Formula, System, Theory, Remark, "log10(r_net / s⁻¹) per site at 150 °C, competing reactions neglected", "log10(r_net / s⁻¹) per site at 250 °C, competing reactions neglected", "log10(r_net / s⁻¹) per site at 350 °C, competing reactions neglected"
amorphous SiO2 with 4.1 OH per nm², "reaction O-[C3H9Si]* + Hf(OtBu)4 → O-Hf(OtBu)3* + [C3H9Si]OtBu (Hf(OtBu)4 = tetrakis(tert-butoxo)hafnium) at a full inhibitor layer of (dimethylamino)trimethylsilane (bound by SiMe3(NMe2) + H* → SiC3H9* + C2H7N; 2.8 per nm²), less one molecule per cell,, 1.45 nm² cell, gas at 10 Pa", transition-state theory on HSE06-D3(BJ)//r²SCAN+rVV10, not checked against measurements; one patch of a glass that a learned potential made; the slab has a lower form; with estimated vibrations, -34.1, -28.8, -25.2